DFT results

Crystal  Space group  Case  Method  Remark  Result
tetragonal RuGa3  P42/mnm, No. 136  T/K = 600  DFT-r2SCAN  -  median mean free path of heat-carrying phonons 24 nm; median group speed of heat-conducting phonon modes 2.5 km s⁻¹; median τph (heat carriers) 7.6 ps
tetragonal magnesium phosphide  P42/nmc, No. 137  T/K = 600  DFT-r2SCAN  -  lattice thermal conductivity along the a axis within a single 100 nm grain 2.1 W/m-K; κL ∥ b (within one 100 nm grain) 2.1 W/m-K; κL ∥ c (within one 100 nm grain) 1.9 W/m-K
AgCuO2  C2/m  electrons  HSE06 with spin–orbit coupling  -  Seebeck coefficient (1e+18 cm⁻³ doping, 600 K) -689 μV/K; Seebeck coefficient (1e+19 cm⁻³ doping, 600 K) -540 μV/K; Seebeck coefficient (1e+20 cm⁻³ doping, 600 K) -342 μV/K; Seebeck coefficient (1e+21 cm⁻³ doping, 600 K) -150 μV/K
rhombohedral Zn3InAlO6  R3m, No. 160  -  DFT-r2SCAN  signs depend on the cell's orientation  e15 -0.12 C/m2; e22 0.12 C/m2; e31 -0.09 C/m2; e33 0.31 C/m2